An O atom (bonded to 2 In and 2 Ga; 3.09 Å from the defect) at interstitial H (charge +1; as a hydroxyl; nearest metals Zn at 2.3 Å, In at 2.6 Å, Ga at 2.6 Å, Zn at 2.7 Å and In at 3.0 Å) in melt-quenched amorphous InGaZnO4 (quench rate 270 K/ps) was studied in r2SCAN meta-GGA (remark: not checked against measurements; a learned potential made the glass; without the cell's charged background, about 0.2 eV higher per unit of positive charge; with the core hole its sign may differ), where its initial-state contribution to the O 1s binding energy shift from the average over O atoms in the defect-free film equals 0.42 eV and its initial-state chemical shift of the O 1s XPS binding energy from the same atom's defect-free value equals -0.14 eV.

An O atom (neighbours Ga at 1.85 Å (which has 4 O), Ga at 1.86 Å (4 O), Ga at 1.88 Å (5 O); 2.97 Å from the defect) at an O vacancy holding one H (charge +1; as H on metal; the missing O was bonded to 3 Ga; nearest metals Ga at 1.9 Å, Ga at 2.3 Å, Ga at 2.3 Å, Zn at 2.5 Å and Ga at 3.4 Å) in amorphous In-Ga-Zn oxide (In:Ga:Zn = 1:2:1) was studied in r2SCAN meta-GGA (remark: not checked against measurements; a learned potential made the glass; without the cell's charged background, about 0.2 eV higher per unit of positive charge; with the core hole its sign may differ), where its initial-state contribution to the O 1s binding energy shift from the average over O atoms in the defect-free film equals 0.14 eV and its initial-state chemical shift of the O 1s XPS binding energy from the same atom's defect-free value equals 0.27 eV.

An O atom (bonded to 2 In and 2 Ga; 3.63 Å from the defect) at an O vacancy holding one H (charge +1; as H on metal; the missing O was bonded to 1 In and 3 Ga; nearest metals Ga at 2.0 Å, In at 2.3 Å, Ga at 2.4 Å, Ga at 2.9 Å and In at 3.6 Å) in non-crystalline In-Ga oxide of metal composition In:Ga = 1:5 was studied in r2SCAN meta-GGA (remark: not checked against measurements; a learned potential made the glass; without the cell's charged background, about 0.2 eV higher per unit of positive charge; with the core hole its sign may differ), where its initial-state contribution to the O 1s binding energy shift from the average over O atoms in the defect-free film equals -0.53 eV and its initial-state chemical shift of the O 1s XPS binding energy from the same atom's defect-free value equals -0.09 eV.

Within r2SCAN meta-GGA, an O atom (bonded to 2 In and 2 Zn; 3.63 Å from the defect) at an O vacancy holding two H (charge +2; as one H on metal and a hydroxyl; the missing O was bonded to 2 In and 2 Zn; nearest metals Zn at 1.9 Å, In at 2.0 Å, In at 2.3 Å, Zn at 3.0 Å and Zn at 3.5 Å) in non-crystalline In-Zn oxide of metal composition In:Zn = 1:2 (remark: not checked against measurements; a learned potential made the glass; without the cell's charged background, about 0.2 eV higher per unit of positive charge; with the core hole its sign may differ) is found to have an initial-state contribution to the O 1s binding energy shift from the average over O atoms in the defect-free film of 0.19 eV and an initial-state chemical shift of the O 1s XPS binding energy from the same atom's defect-free value of 0.04 eV.

Within r2SCAN meta-GGA, an O atom (bonded to 2 In and 1 Ga; 2.72 Å from the defect) at interstitial H (charge -1; as a hydroxyl; nearest metals In at 2.4 Å, In at 2.4 Å, In at 2.5 Å, In at 2.9 Å and Ga at 3.0 Å) in amorphous indium gallium zinc oxide with an atomic ratio of In:Ga:Zn = 4:1:1 (remark: not checked against measurements; a learned potential made the glass; metals trap two of the electrons, and in HSE06 such forms are almost never as stable as charge +1; includes a lasting rearrangement of the glass; without the cell's charged background, about 0.2 eV higher per unit of positive charge; with the core hole its sign may differ) is found to have an initial-state contribution to the O 1s binding energy shift from the average over O atoms in the defect-free film of 0.26 eV and an initial-state chemical shift of the O 1s XPS binding energy from the same atom's defect-free value of -0.15 eV.

An O atom (bonded to 4 In; 2.63 Å from the defect) at interstitial H (charge -1; as H on metal; nearest metals In at 1.9 Å, In at 1.9 Å, In at 2.5 Å, In at 2.8 Å and Zn at 3.3 Å) in amorphous indium gallium zinc oxide with an atomic ratio of In:Ga:Zn = 5:1:3 was studied in r2SCAN meta-GGA (remark: not checked against measurements; a learned potential made the glass; usually not the lowest form at this charge; without the cell's charged background, about 0.2 eV higher per unit of positive charge; with the core hole its sign may differ), where its initial-state contribution to the O 1s binding energy shift from the average over O atoms in the defect-free film equals -0.62 eV and its initial-state chemical shift of the O 1s XPS binding energy from the same atom's defect-free value equals -0.14 eV.

Within r2SCAN meta-GGA, an O atom (bonded to 1 In and 2 Ga; to 1 In and 3 Ga without the defect; 2.64 Å from the defect) at an O vacancy holding two H (charge +2; as one H on metal and a hydroxyl; the missing O was bonded to 3 Ga; nearest metals Ga at 1.8 Å, Ga at 2.4 Å, Ga at 2.8 Å, Ga at 2.9 Å and Ga at 3.1 Å) in amorphous In-Ga-Zn oxide (In:Ga:Zn = 1:4:1) (remark: not checked against measurements; a learned potential made the glass; without the cell's charged background, about 0.2 eV higher per unit of positive charge; with the core hole its sign may differ) is found to have an initial-state contribution to the O 1s binding energy shift from the average over O atoms in the defect-free film of 0.39 eV and an initial-state chemical shift of the O 1s XPS binding energy from the same atom's defect-free value of -0.11 eV.

Within r2SCAN meta-GGA, an O atom (bonded to 3 In and 1 Ga; 2.91 Å from the defect) at an O vacancy holding two H (charge 0; as two H on metals; the missing O was bonded to 1 In and 2 Ga; nearest metals Ga at 1.8 Å, In at 2.1 Å, Ga at 2.9 Å, Ga at 3.0 Å and Ga at 3.3 Å) in non-crystalline In-Ga oxide of metal composition In:Ga = 1:1 (remark: not checked against measurements; a learned potential made the glass; includes a lasting rearrangement of the glass; with the core hole its sign may differ) is found to have an initial-state contribution to the O 1s binding energy shift from the average over O atoms in the defect-free film of 0.41 eV and an initial-state chemical shift of the O 1s XPS binding energy from the same atom's defect-free value of 0.02 eV.

Within r2SCAN meta-GGA, an O atom (bonded to 1 In and 2 Ga; 2.74 Å from the defect) at an O vacancy holding one H (charge -1; as H on metal; the missing O was bonded to 2 In and 2 Ga; nearest metals In at 1.5 Å, Zn at 1.7 Å, In at 2.3 Å, Ga at 2.8 Å and Ga at 3.7 Å) in amorphous In-Ga-Zn oxide (In:Ga:Zn = 4:2:3) (remark: not checked against measurements; a learned potential made the glass; metals trap two of the electrons, and in HSE06 such forms are almost never as stable as charge +1; without the cell's charged background, about 0.2 eV higher per unit of positive charge; with the core hole its sign may differ) is found to have an initial-state contribution to the O 1s binding energy shift from the average over O atoms in the defect-free film of 0.45 eV and an initial-state chemical shift of the O 1s XPS binding energy from the same atom's defect-free value of -0.04 eV.

Within r2SCAN meta-GGA, an O atom (neighbours Ga at 1.90 Å (which has 4 O), Ga at 2.04 Å (5 O), Zn at 2.05 Å (4 O); 2.38 Å from the defect) at an O vacancy (charge +2; the missing O was bonded to 2 In, 1 Ga and 1 Zn; nearest metals In at 2.1 Å, Ga at 2.2 Å, Zn at 2.5 Å, Zn at 3.6 Å and In at 3.6 Å) in amorphous In-Ga-Zn oxide (In:Ga:Zn = 1:3:2) (remark: not checked against measurements; a learned potential made the glass; without the cell's charged background, about 0.2 eV higher per unit of positive charge; with the core hole its sign may differ) is found to have an initial-state contribution to the O 1s binding energy shift from the average over O atoms in the defect-free film of 0.34 eV and an initial-state chemical shift of the O 1s XPS binding energy from the same atom's defect-free value of 0.66 eV.

An O atom (bonded to 3 Ga; 2.93 Å from the defect) at an O vacancy holding one H (charge +1; as H on metal; the missing O was bonded to 3 Ga; nearest metals Ga at 1.8 Å, Ga at 2.0 Å, Ga at 2.3 Å, Ga at 3.1 Å and Ga at 3.2 Å) in amorphous Ga2O3 was studied in r2SCAN meta-GGA (remark: not checked against measurements; a learned potential made the glass; without the cell's charged background, about 0.2 eV higher per unit of positive charge; with the core hole its sign may differ), where its initial-state contribution to the O 1s binding energy shift from the average over O atoms in the defect-free film equals 0.28 eV and its initial-state chemical shift of the O 1s XPS binding energy from the same atom's defect-free value equals 0.08 eV.

An O atom (bonded to 4 In; 3.07 Å from the defect) at interstitial H (charge -1; as H on metal; nearest metals In at 1.9 Å, In at 2.2 Å, In at 2.5 Å, In at 3.4 Å and In at 3.6 Å) in amorphous indium gallium zinc oxide with an atomic ratio of In:Ga:Zn = 10:1:1 was studied in r2SCAN meta-GGA (remark: not checked against measurements; a learned potential made the glass; usually not the lowest form at this charge; includes a lasting rearrangement of the glass; without the cell's charged background, about 0.2 eV higher per unit of positive charge; with the core hole its sign may differ), where its initial-state contribution to the O 1s binding energy shift from the average over O atoms in the defect-free film equals -0.24 eV and its initial-state chemical shift of the O 1s XPS binding energy from the same atom's defect-free value equals 0.05 eV.

Within r2SCAN meta-GGA, an O atom (bonded to 4 Zn; 3.01 Å from the defect) at interstitial H (charge +1; as a hydroxyl; nearest metals Zn at 2.5 Å, Zn at 2.5 Å, Zn at 2.6 Å, Zn at 2.6 Å and Zn at 2.6 Å) in amorphous In-Zn oxide (In:Zn = 1:3) (remark: not checked against measurements; a learned potential made the glass; includes a lasting rearrangement of the glass; without the cell's charged background, about 0.2 eV higher per unit of positive charge; with the core hole its sign may differ) is found to have an initial-state contribution to the O 1s binding energy shift from the average over O atoms in the defect-free film of -0.10 eV and an initial-state chemical shift of the O 1s XPS binding energy from the same atom's defect-free value of 0.09 eV.

An O atom (bonded to 1 In and 2 Ga; to 2 In and 1 Ga without the defect; 2.46 Å from the defect) at interstitial H (charge -1; as H on metal; nearest metals In at 1.8 Å, In at 2.2 Å, Ga at 2.9 Å, In at 3.0 Å and Zn at 3.7 Å) in amorphous indium gallium zinc oxide with an atomic ratio of In:Ga:Zn = 3:1:1 was studied in r2SCAN meta-GGA (remark: not checked against measurements; a learned potential made the glass; usually not the lowest form at this charge; includes a lasting rearrangement of the glass; without the cell's charged background, about 0.2 eV higher per unit of positive charge; with the core hole its sign may differ), where its initial-state contribution to the O 1s binding energy shift from the average over O atoms in the defect-free film equals -0.36 eV and its initial-state chemical shift of the O 1s XPS binding energy from the same atom's defect-free value equals -0.28 eV.

Within r2SCAN meta-GGA, an O atom (bonded to 2 In and 2 Zn; 3.82 Å from the defect) at interstitial H (charge -1; as a hydroxyl; nearest metals Zn at 2.5 Å, Zn at 2.5 Å, Zn at 2.6 Å, Ga at 2.7 Å and In at 2.8 Å) in amorphous indium gallium zinc oxide with an atomic ratio of In:Ga:Zn = 1:1:2 (remark: not checked against measurements; a learned potential made the glass; metals trap two of the electrons, and in HSE06 such forms are almost never as stable as charge +1; includes a lasting rearrangement of the glass; without the cell's charged background, about 0.2 eV higher per unit of positive charge; with the core hole its sign may differ) is found to have an initial-state contribution to the O 1s binding energy shift from the average over O atoms in the defect-free film of -0.03 eV and an initial-state chemical shift of the O 1s XPS binding energy from the same atom's defect-free value of 0.29 eV.

An O atom (bonded to 4 In; 3.05 Å from the defect) at an O vacancy holding two H (charge +2; as one H on metal and a hydroxyl; the missing O was bonded to 4 In; nearest metals In at 2.1 Å, In at 2.5 Å, In at 2.8 Å, In at 2.9 Å and In at 3.5 Å) in amorphous In2O3 was studied in r2SCAN meta-GGA (remark: not checked against measurements; a learned potential made the glass; without the cell's charged background, about 0.2 eV higher per unit of positive charge; with the core hole its sign may differ), where its initial-state contribution to the O 1s binding energy shift from the average over O atoms in the defect-free film equals 0.31 eV and its initial-state chemical shift of the O 1s XPS binding energy from the same atom's defect-free value equals 0.03 eV.

An O atom (bonded to 3 In; 2.96 Å from the defect) at an O vacancy holding one H (charge -1; as H on metal; the missing O was bonded to 3 In and 1 Ga; nearest metals Ga at 1.3 Å, In at 1.7 Å, In at 2.6 Å, In at 2.6 Å and In at 3.7 Å) in non-crystalline In-Ga oxide of metal composition In:Ga = 3:1 was studied in r2SCAN meta-GGA (remark: not checked against measurements; a learned potential made the glass; metals trap two of the electrons, and in HSE06 such forms are almost never as stable as charge +1; without the cell's charged background, about 0.2 eV higher per unit of positive charge; with the core hole its sign may differ), where its initial-state contribution to the O 1s binding energy shift from the average over O atoms in the defect-free film equals -0.01 eV and its initial-state chemical shift of the O 1s XPS binding energy from the same atom's defect-free value equals -0.08 eV.

An O atom (bonded to 1 In and 3 Zn; 3.74 Å from the defect) at an O vacancy (charge 0; the missing O was bonded to 2 In and 1 Ga; nearest metals Ga at 1.6 Å, In at 1.7 Å, In at 2.2 Å, Zn at 3.8 Å and In at 3.9 Å) in amorphous indium gallium zinc oxide with an atomic ratio of In:Ga:Zn = 2:1:1 was studied in r2SCAN meta-GGA (remark: not checked against measurements; a learned potential made the glass; with the core hole its sign may differ), where its initial-state contribution to the O 1s binding energy shift from the average over O atoms in the defect-free film equals 0.06 eV and its initial-state chemical shift of the O 1s XPS binding energy from the same atom's defect-free value equals 0.10 eV.

An O atom (bonded to 2 In and 1 Ga; 2.09 Å from the defect) at an O vacancy holding one H (charge -1; as H on metal; the missing O was bonded to 3 In and 1 Ga; nearest metals Ga at 1.6 Å, In at 1.7 Å, In at 2.3 Å, In at 2.5 Å and Ga at 3.7 Å) in amorphous indium gallium zinc oxide with an atomic ratio of In:Ga:Zn = 3:2:1 was studied in r2SCAN meta-GGA (remark: not checked against measurements; a learned potential made the glass; it may ionize in a larger cell; metals trap two of the electrons, and in HSE06 such forms are almost never as stable as charge +1; without the cell's charged background, about 0.2 eV higher per unit of positive charge; with the core hole its sign may differ), where its initial-state contribution to the O 1s binding energy shift from the average over O atoms in the defect-free film equals 0.00 eV and its initial-state chemical shift of the O 1s XPS binding energy from the same atom's defect-free value equals -0.13 eV.

An O atom (neighbours Ga at 1.91 Å (which has 5 O), In at 2.23 Å (6 O), In at 2.47 Å (6 O), In at 2.50 Å (6 O), In at 2.52 Å (5 O); 2.79 Å from the defect) at interstitial H (charge -1; as H on metal; nearest metals In at 1.8 Å, In at 2.2 Å, Ga at 2.3 Å, In at 2.6 Å and Ga at 3.5 Å) in amorphous In-Ga oxide (In:Ga = 2:1) was studied in r2SCAN meta-GGA (remark: not checked against measurements; a learned potential made the glass; usually not the lowest form at this charge; without the cell's charged background, about 0.2 eV higher per unit of positive charge; with the core hole its sign may differ), where its initial-state contribution to the O 1s binding energy shift from the average over O atoms in the defect-free film equals -0.10 eV and its initial-state chemical shift of the O 1s XPS binding energy from the same atom's defect-free value equals -0.41 eV.

An O atom (bonded to 2 In and 1 Ga; to 2 In and 2 Ga without the defect; 3.64 Å from the defect) at an O vacancy (charge 0; the missing O was bonded to 2 In and 1 Ga; nearest metals Ga at 1.6 Å, In at 1.9 Å, In at 2.4 Å, Ga at 3.0 Å and Ga at 3.4 Å) in non-crystalline In-Ga oxide of metal composition In:Ga = 1:2 was studied in r2SCAN meta-GGA (remark: not checked against measurements; a learned potential made the glass; with the core hole its sign may differ), where its initial-state contribution to the O 1s binding energy shift from the average over O atoms in the defect-free film equals -0.71 eV and its initial-state chemical shift of the O 1s XPS binding energy from the same atom's defect-free value equals -0.20 eV.

Within r2SCAN meta-GGA, an O atom (bonded to 1 In and 3 Zn; 2.54 Å from the defect) at interstitial H (charge -1; as H on metal; nearest metals Zn at 1.7 Å, In at 2.0 Å, Zn at 2.4 Å, Zn at 3.1 Å and Ga at 3.3 Å) in amorphous indium gallium zinc oxide with an atomic ratio of In:Ga:Zn = 1:1:4 (remark: not checked against measurements; a learned potential made the glass; usually not the lowest form at this charge; without the cell's charged background, about 0.2 eV higher per unit of positive charge; with the core hole its sign may differ) is found to have an initial-state contribution to the O 1s binding energy shift from the average over O atoms in the defect-free film of 0.04 eV and an initial-state chemical shift of the O 1s XPS binding energy from the same atom's defect-free value of -0.51 eV.

Within r2SCAN meta-GGA, an O atom (bonded to 2 Ga and 1 Zn; 3.35 Å from the defect) at interstitial H (charge -1; as H on metal; nearest metals Zn at 1.7 Å, Zn at 1.7 Å, Zn at 2.6 Å, Ga at 2.6 Å and Zn at 3.4 Å) in amorphous Ga-Zn oxide (Ga:Zn = 1:2) (remark: not checked against measurements; a learned potential made the glass; usually not the lowest form at this charge; without the cell's charged background, about 0.2 eV higher per unit of positive charge; with the core hole its sign may differ) is found to have an initial-state contribution to the O 1s binding energy shift from the average over O atoms in the defect-free film of 0.31 eV and an initial-state chemical shift of the O 1s XPS binding energy from the same atom's defect-free value of -0.07 eV.

An O atom (bonded to 2 Ga and 1 Zn; 2.81 Å from the defect) at an O vacancy holding one H (charge -1; as H on metal; the missing O was bonded to 2 Ga and 2 Zn; nearest metals Ga at 1.1 Å, Ga at 1.7 Å, Zn at 2.5 Å, Ga at 3.2 Å and Zn at 3.4 Å) in non-crystalline Ga-Zn oxide of metal composition Ga:Zn = 2:1 was studied in r2SCAN meta-GGA (remark: not checked against measurements; a learned potential made the glass; metals trap two of the electrons, and in HSE06 such forms are almost never as stable as charge +1; includes a lasting rearrangement of the glass; without the cell's charged background, about 0.2 eV higher per unit of positive charge; with the core hole its sign may differ), where its initial-state contribution to the O 1s binding energy shift from the average over O atoms in the defect-free film equals 0.32 eV and its initial-state chemical shift of the O 1s XPS binding energy from the same atom's defect-free value equals -0.16 eV.

An O atom (of a hydroxyl; neighbours Zn at 2.04 Å (which has 4 O), Zn at 2.05 Å (4 O), In at 2.24 Å (6 O); H at 0.970 Å; 0.97 Å from the defect) at interstitial H (charge +1; as a hydroxyl; nearest metals Zn at 2.5 Å, Zn at 2.5 Å, In at 2.8 Å, In at 2.9 Å and In at 3.1 Å) in non-crystalline In-Zn oxide of metal composition In:Zn = 1:1 was studied in r2SCAN meta-GGA (remark: not checked against measurements; a learned potential made the glass; without the cell's charged background, about 0.2 eV higher per unit of positive charge; with the core hole its sign may differ), where its initial-state contribution to the O 1s binding energy shift from the average over O atoms in the defect-free film equals 1.16 eV and its initial-state chemical shift of the O 1s XPS binding energy from the same atom's defect-free value equals 1.24 eV.

Within r2SCAN meta-GGA, an O atom (bonded to 2 In and 2 Zn; 2.65 Å from the defect) at interstitial H (charge -1; as H on metal; nearest metals Zn at 1.6 Å, Zn at 1.6 Å, In at 2.7 Å, Zn at 3.1 Å and Zn at 3.2 Å) in amorphous indium gallium zinc oxide with an atomic ratio of In:Ga:Zn = 1:3:6 (remark: not checked against measurements; a learned potential made the glass; usually not the lowest form at this charge; includes a lasting rearrangement of the glass; without the cell's charged background, about 0.2 eV higher per unit of positive charge; with the core hole its sign may differ) is found to have an initial-state contribution to the O 1s binding energy shift from the average over O atoms in the defect-free film of -0.18 eV and an initial-state chemical shift of the O 1s XPS binding energy from the same atom's defect-free value of -0.06 eV.

An O atom (bonded to 3 Ga; 3.95 Å from the defect) at interstitial H (charge -1; as a hydroxyl; nearest metals Zn at 2.4 Å, In at 2.5 Å, In at 2.5 Å, In at 2.6 Å and In at 2.9 Å) in amorphous In-Ga-Zn oxide (In:Ga:Zn = 2:3:1) was studied in r2SCAN meta-GGA (remark: not checked against measurements; a learned potential made the glass; metals trap two of the electrons, and in HSE06 such forms are almost never as stable as charge +1; includes a lasting rearrangement of the glass; without the cell's charged background, about 0.2 eV higher per unit of positive charge; with the core hole its sign may differ), where its initial-state contribution to the O 1s binding energy shift from the average over O atoms in the defect-free film equals 0.72 eV and its initial-state chemical shift of the O 1s XPS binding energy from the same atom's defect-free value equals -0.07 eV.

An O atom (neighbours Ga at 1.79 Å (which has 4 O), In at 2.16 Å (5 O), In at 2.21 Å (5 O)) in amorphous indium gallium zinc oxide with an atomic ratio of In:Ga:Zn = 2:2:1 (non-defective cell, melt-quench realization 5) was studied in r2SCAN meta-GGA (remark: not checked against measurements; a learned potential made the glass), where its initial-state contribution to the O 1s binding energy shift from the average over O atoms in the defect-free film equals -0.03 eV.

An O atom (neighbours Zn at 1.90 Å (which has 3 O), Zn at 1.92 Å (4 O), Zn at 2.01 Å (4 O), Zn at 2.04 Å (4 O); 2.4 Å from the defect) at an O vacancy (charge +2; the missing O was bonded to 4 Zn; nearest metals Zn at 1.9 Å, Zn at 2.3 Å, Zn at 2.3 Å, Zn at 2.6 Å and Zn at 3.1 Å) in amorphous In-Zn oxide (In:Zn = 1:5) was studied in r2SCAN meta-GGA (remark: not checked against measurements; a learned potential made the glass; without the cell's charged background, about 0.2 eV higher per unit of positive charge; with the core hole its sign may differ), where its initial-state contribution to the O 1s binding energy shift from the average over O atoms in the defect-free film equals -0.04 eV and its initial-state chemical shift of the O 1s XPS binding energy from the same atom's defect-free value equals 0.85 eV.

Within r2SCAN meta-GGA, an O atom (bonded to 2 In, 1 Ga and 1 Zn; to 1 In, 1 Ga and 1 Zn without the defect; 3.12 Å from the defect) at an O vacancy (charge +2; the missing O was bonded to 2 In and 2 Zn; nearest metals Zn at 1.8 Å, In at 2.3 Å, Zn at 2.9 Å, In at 2.9 Å and Zn at 3.2 Å) in amorphous indium gallium zinc oxide with an atomic ratio of In:Ga:Zn = 2:1:2 (remark: not checked against measurements; a learned potential made the glass; without the cell's charged background, about 0.2 eV higher per unit of positive charge; with the core hole its sign may differ) is found to have an initial-state contribution to the O 1s binding energy shift from the average over O atoms in the defect-free film of 0.17 eV and an initial-state chemical shift of the O 1s XPS binding energy from the same atom's defect-free value of 0.28 eV.

Within r2SCAN meta-GGA, an O atom (bonded to 3 In; 3.17 Å from the defect) at interstitial H (charge -1; as H on metal; nearest metals In at 1.9 Å, In at 2.1 Å, In at 3.6 Å, In at 3.7 Å and In at 3.8 Å) in amorphous In-Zn oxide (In:Zn = 2:1) (remark: not checked against measurements; a learned potential made the glass; usually not the lowest form at this charge; without the cell's charged background, about 0.2 eV higher per unit of positive charge; with the core hole its sign may differ) is found to have an initial-state contribution to the O 1s binding energy shift from the average over O atoms in the defect-free film of -0.14 eV and an initial-state chemical shift of the O 1s XPS binding energy from the same atom's defect-free value of 0.05 eV.

Within r2SCAN meta-GGA, an O atom (bonded to 2 Ga and 1 Zn; 3.25 Å from the defect) at an O vacancy (charge 0; the missing O was bonded to 1 Ga and 3 Zn; nearest metals Ga at 1.6 Å, Zn at 1.8 Å, Zn at 2.5 Å, Zn at 2.7 Å and Ga at 3.6 Å) in amorphous Ga-Zn oxide (Ga:Zn = 1:1) (remark: not checked against measurements; a learned potential made the glass; with the core hole its sign may differ) is found to have an initial-state contribution to the O 1s binding energy shift from the average over O atoms in the defect-free film of -0.32 eV and an initial-state chemical shift of the O 1s XPS binding energy from the same atom's defect-free value of -0.01 eV.